Calculated properties

Calculations on Pt3Zn5Sn2 [No. 194] with r2SCAN yield an E_form of -0.43 eV/atom.
Calculations on Ni2Se3 [No. 59] with r2SCAN+rVV10 yield an E_form of -0.20 eV/atom.